Simulation summary

monoclinic ordered Sc0.125Al0.875N (Cm, monoclinic), Mg_i, an ordered alloy | DFT-r2SCAN (remark: this charge state isn't settled) | nearest-neighbour Mg–N distance, charge state +2 2.00 Å | nearest-neighbour Mg–N distance, charge state +1 2.03 Å | nearest-neighbour Mg–N distance, charge state -1 1.98 Å
h-BN, Mg_i | DFT-HSE06 (remark: this charge state isn't settled) | nearest-neighbour Mg–N distance, charge state -1 2.07 Å